DFT results

monoclinic HfO₂, Sr_Hf-Sn_Hf complex, charge -1, spin 1/2, about C1 symmetry, nucleus: Sn with 6 O at 1.99 to 2.14 Å, part of the defect, 2.78 Å from the atom with the most spin / DD-PBE0 on HSE06 geometries (remark: this charge is never the stable one) / spin density integrated over the atom's Voronoi cell: -0.006 electrons
ordered Hf₀.₅Zr₀.₅O₂ in Pc, No. 7, Y_Hf-Sc_Hf complex, polar orthorhombic phase, Hf and Zr in alternate (001) planes, charge -1, spin 1/2, about C1 symmetry, nucleus: Sc with 7 O at 2.05 to 2.32 Å, part of the defect, 2.05 Å from the atom with the most spin / r2SCAN on HSE06 geometries (remark: this charge is never the stable one) / spin density integrated over the atom's Voronoi cell: -0.016 electrons
gallium nitride GaN, Nᵢ-Fe_Ga complex, charge 0, spin 2, about Cs symmetry, nucleus: Fe with 5 N at 1.77 to 2.06 Å, part of the defect and with the most spin / r2SCAN on HSE06 geometries / spin density integrated over the atom's Voronoi cell: 3.257 electrons
monoclinic ZrO₂ in P2₁/c, No. 14, V_O-Si_Zr complex, charge -1, spin 1/2, on the O site with 3 Zr at a mean 2.09 Å, about C1 symmetry, nucleus: Si with 2 O at 1.69 to 1.72 Å and 1 Zr at 2.77 Å, part of the defect and with the most spin / r2SCAN on HSE06 geometries / spin density integrated over the atom's Voronoi cell: 0.480 electrons
antiferrodistortive SrTiO₃, Os_Ti, charge +1, spin 3/2, about C1 symmetry, nucleus: Os with 6 O at 1.93 to 1.96 Å, part of the defect and with the most spin / r2SCAN on HSE06 geometries (remark: some of the distortion may be the host's own) / spin density integrated over the atom's Voronoi cell: 1.802 electrons
zinc-blende SiGe in F-43m, Mn on Si's site, an ordered alloy, charge 0, spin 3/2, about C3v symmetry, nucleus: Ge with 3 Si at 2.37 to 2.40 Å and 1 Mn at 2.51 Å, 2.51 Å from the atom with the most spin, mean of 3 alike / PBEsol on HSE06 geometries (remark: may be spin-contaminated; sensitive to the k-mesh) / spin density integrated over the atom's Voronoi cell: -0.091 electrons
gallium arsenide GaAs, S_As-N_As complex, charge 0, spin 1/2, about Cs symmetry, nucleus: Ga with 4 As at 2.45 to 2.47 Å, 4.36 Å from the atom with the most spin, mean of 2 alike / r2SCAN on HSE06 geometries (remark: this charge is never the stable one; probably depends on the cell's size) / spin density integrated over the atom's Voronoi cell: 0.015 electrons
4H-SiC in P6₃mc, No. 186, N_C-Cl_C complex, 4H polytype, charge +1, spin 1/2, on the hexagonal site of C and the hexagonal site of C, about C1 symmetry, nucleus: Si with 3 C at 1.83 Å, 1 Cl at 2.43 Å and 2 Si at 2.64 Å, with the most spin / DD-PBE0 on HSE06 geometries / spin density integrated over the atom's Voronoi cell: 0.293 electrons
diamond-cubic Ge in Fd-3m, Bi on Ge's site next to a vacancy of Ge, at the measured lattice, charge -2, spin 1/2, about Cs symmetry, nucleus: Ge with 4 Ge at 2.46 to 2.52 Å, 2.52 Å from the atom with the most spin, mean of 2 alike / DD-PBE0 on HSE06 geometries (remark: probably depends on the cell's size; sensitive to the k-mesh) / spin density integrated over the atom's Voronoi cell: 0.048 electrons
Si, Liᵢ-Pt_Si complex, charge -1, spin 1, about Cs symmetry, nucleus: Si with 4 Si at 2.35 to 2.37 Å, 3.72 Å from the atom with the most spin, mean of 2 alike / DD-PBE0 on HSE06 geometries (remark: the ground state is unsure; sensitive to the k-mesh) / spin density integrated over the atom's Voronoi cell: 0.041 electrons
zinc-blende GaP in F-43m, Mg on Ga's site next to O on P's site, charge -1, spin 1/2, about Cs symmetry, nucleus: Ga with 4 P at 2.36 to 2.37 Å, 3.9 Å from the atom with the most spin / DD-PBE0 on HSE06 geometries / spin density integrated over the atom's Voronoi cell: 0.020 electrons
orthorhombic Si₂N₂O in Cmc2₁, No. 36, P_Si-B_Si complex, charge +1, spin 1/2, about C1 symmetry, nucleus: P with 1 O at 1.56 Å and 3 N at 1.63 to 1.66 Å, part of the defect, 4.17 Å from the atom with the most spin / DD-PBE0 on HSE06 geometries (remark: not fully relaxed) / spin density integrated over the atom's Voronoi cell: 0.001 electrons
alpha-Al2O3 in R-3c, Ge on Al's site next to Zr on Al's site, charge +1, spin 1/2, about C3 symmetry, nucleus: O with 2 Al at 1.82 to 1.83 Å and 1 Zr at 2.08 Å, 2.34 Å from the atom with the most spin, mean of 3 alike / r2SCAN on HSE06 geometries (remark: this charge is never the stable one) / spin density integrated over the atom's Voronoi cell: 0.121 electrons
C in Fd-3m, Na on C's site, charge -1, spin 1, about C2v symmetry, nucleus: C with 4 C at 1.47 to 1.55 Å, 1.47 Å from the atom with the most spin, mean of 6 alike / r2SCAN on HSE06 geometries / spin density integrated over the atom's Voronoi cell: -0.007 electrons
indium phosphide InP, Si_In-P_In complex, charge +2, spin 1/2, about Cs symmetry, nucleus: P with 1 P at 2.25 Å and 3 In at 2.63 to 2.66 Å, 4.29 Å from the atom with the most spin / DFT-HSE06 / spin density integrated over the atom's Voronoi cell: 0.072 electrons / N_s↑ − N_s↓ in the atom's PAW sphere: 0.004 electrons / p-orbital spin population in the atom's PAW sphere: 0.030 electrons / atomic d spin population ρ_d (PAW sphere): 0.003 electrons
anatase TiO2 in I41/amd, vanadium (V, which isn't a vacancy) on Ti's site, charge +2, spin 1/2, about C1 symmetry, nucleus: Ti with 6 O at 1.88 to 2.23 Å, 2.23 Å from the atom with the most spin / DFT-HSE06 (remark: a lower, rearranged state exists) / spin density integrated over the atom's Voronoi cell: -0.009 electrons / N_s↑ − N_s↓ in the atom's PAW sphere: -0.001 electrons / p-orbital spin population in the atom's PAW sphere: -0.002 electrons / atomic d spin population ρ_d (PAW sphere): -0.008 electrons
HfSiO4 in I41/amd, N on O's site next to N on O's site, charge +1, spin 1/2, about C1 symmetry, nucleus: Si with 3 O at 1.60 to 1.61 Å and 1 N at 1.78 Å, 1.78 Å from the atom with the most spin / DD-PBE0 on HSE06 geometries (remark: a lower, rearranged state exists) / spin density integrated over the atom's Voronoi cell: 0.010 electrons
wurtzite AlN in P63mc, Mg on Al's site next to Y on Al's site, charge 0, spin 1/2, about Cs symmetry, nucleus: Y with 5 N at 2.14 to 2.81 Å, part of the defect, 2.17 Å from the atom with the most spin / PBEsol on HSE06 geometries / spin density integrated over the atom's Voronoi cell: 0.042 electrons
beta-Si₃N₄, Ge_Si-Ge_Si complex, charge -1, spin 1/2, about C1 symmetry, nucleus: Si with 4 N at 1.70 to 1.75 Å, 3.15 Å from the atom with the most spin / r2SCAN on HSE06 geometries (remark: this charge is never the stable one) / spin density integrated over the atom's Voronoi cell: 0.008 electrons
hexagonal La₂O₃, Sc_La, charge +1, spin 1/2, about Cs symmetry, nucleus: La with 7 O at 2.33 to 2.71 Å, 5.25 Å from the atom with the most spin, mean of 2 alike / r2SCAN on HSE06 geometries / spin density integrated over the atom's Voronoi cell: 0.000 electrons